DFT results

K3Cr(CN)6 (P21/c) was studied in DFT (r2SCAN), where its mean Bader basin volume (K) equals 21.4 Å³, its mean Bader basin volume (Cr) equals 8.3 Å³, its mean Bader basin volume (C) equals 13.1 Å³ and its mean Bader basin volume (N) equals 24.0 Å³.

CaAu2ZnAl (I-4m2) was studied in DFT (r2SCAN), where its states at Fermi level with spin-orbit coupling equals 0.45 per eV per atom.